First-principles data

RPBE on rescaled r2SCAN geometries predicts that a free-standing 2.96 nm thick (111) film of Ta (elemental tantalum) [Im-3m] (31-monolayer film, J ∥ [1-21], 300 K) (remark: not checked against measurements; functionals differ widely on its moments) has a Sharvin conductance per unit width of 30.4 G₀/nm, a Sharvin conductance per unit area of 0.788 ×10¹⁵ S/m², a specific ballistic conductance (G/A) divided by its bulk value of 0.464 and an electrical conductivity normalized to the bulk value for the same constant relaxation time of 0.240. TASK predicts that oxygen interstitial close to the amorphous SiO2/amorphous InGaZnO4 interface (InGaZnO4 (amorphous), 4.7 Å in from interface 1, first coordination shell 1 In + 1 O + 1 Zn at defect charge +2 vs. 1 Ga + 1 In + 1 Zn at -2) (remark: one site in one model; a metastable level in HSE06; the glass itself may hold the carrier; not converged with the cell's size; the same calculation in HSE06 missed its lab check) has an E_t − E_v (-1/-2), a-InGaZnO4 of 0.52 eV. RPBE ΔSCF on r2SCAN+rVV10 geometries gives a C atom (in C8H13Pt; bonded to H and 2 C, and to 2 Mo of the surface) of the adsorbed product of the step Pt(MeCp)Me3 → Pt(MeCp)Me2* + Me* on pristine molybdenum (110) substrate (adsorbed at a surface density of 0.89 × 10¹⁴ per cm²) (remark: not checked against measurements; the product may have lower forms) a core-level C 1s binding-energy shift (relative to C bonded to H, 2 C and Pt in gaseous Pt(MeCp)Me3, C-C 1.43 Å, C-Pt 2.33 Å, after adding the adsorbate-free surface's work function) of -1.30 eV. r2SCAN gives SrF2 (strontium difluoride) [Fm-3m] (fluorite structure, uniaxial tension along [110], all other stress components relaxed) (remark: not checked against measurements; in r2SCAN an instability sets in before the peak) an engineering strain corresponding to the ideal tensile strength of 25 %. rev-vdW-DF2//r2SCAN+rVV10 gives the etch step (*Ge)2(*GeH)Ge(OH) + H2O(g) + H2O(g) → (*Ge)2Ge(OH)2 + *GeH2 + H2O(g) (H2O breaking the Ge-Ge dimer bond, with a second H2O as the proton's relay) on (100) germanium with a 2×1 dimer reconstruction and every dimer atom singly H-terminated (1.28 nm² supercell) (remark: not checked against measurements) a combined adsorption energy E_ads of both molecules in the pre-reaction complex (negative if favourable) of -0.90 eV, a relative energy of the separated products (separated reactants = 0) of -0.20 eV, a reaction energy before product desorption (relative to isolated reactants) of -0.52 eV and a desorption energy E_des of the volatile product of 0.32 eV. HSE06 ΔSCF on r2SCAN geometries gives a vacancy on the O sublattice complexed with a K dopant on a Sn site (V_O–K_Sn) in tetragonal tin(II) oxide (charge +1, atom: Sn with 4 O at 2.14 to 2.50 Å, 4.4 Å from the defect) (remark: such values missed their lab check, which had only other elements) a change in tin 3d binding energy from its perfect-crystal value of 0.26 eV. r2SCAN molecular dynamics predicts that the recoil ejection of Si from the surface of bare NiSi(010), in the setting Pnma, whose b is the shortest axis (kick 25° from the outward normal at a random open azimuth to the Si atom, which has 4 Si-Ni and 1 Si-Si bonds to the surface and lies 0.01 Å below the highest atom, 1.13 nm² cell at 0 K, one trajectory after a recoil of 9.137 eV) has an upward displacement of the Si atom at 8.03 fs of 0.57 Å, an upward displacement of the Si atom at 15.21 fs of 1.06 Å, an upward displacement of the Si atom at 22.84 fs of 1.54 Å, an upward displacement of the Si atom at 31.05 fs of 2.00 Å, an upward displacement of the Si atom at 41.58 fs of 2.51 Å and an upward displacement of the Si atom at 54.81 fs of 3.03 Å. RPBE//rev-vdW-DF2 predicts that the N2H4* → NH2NH* + H* step on the (10-15) facet of Ru precovered with 1.2 DMPD per nm² (1.69 nm² cell, dmpd: 2,4-dimethylpentadienyl) (remark: the clean surface's cell may differ in width) has an E_TS(covered) − E_TS(clean), both relative to the gas phase of 0.27 eV.